HfMoTa2O8 (space group P2/m), 2:2 superlattice by r2SCAN+D3(BJ) => E_form -2.7 eV per atom
MgZrO3 (space group R3c) by SevenNet-l3i5 (machine-learned potential) => E_form -3.0 eV per atom
V3Ni (space group Pm-3n) by DFT-r2SCAN => E_form -0.2 eV per atom
Hf2ZrN (space group Cmmm) by r2SCAN+SOC (remark: doubtful: it includes the strain energy of another functional's geometry) => E_form -1.0 eV per atom